First-principles data

| crystal | symmetry | case | functional | remark | activation energy for Ir-vacancy-mediated diffusion at equilibrium under Ir-rich conditions, referenced to the most stable site [eV] | activation energy for Ir-vacancy-mediated diffusion at equilibrium under O-rich conditions, referenced to the most stable site [eV] |
|---|---|---|---|---|---|---|
| iridium(IV) oxide | P4_2/mnm, #136 | Sn solute, element-rich limits at μi = μi(pure element) or where a vacancy formation energy reaches zero, other compounds neglected | optB86b-vdW on r2SCAN geometries | the same calculation in r2SCAN missed its lab check; this route is in doubt | 7.62 | 4.78 |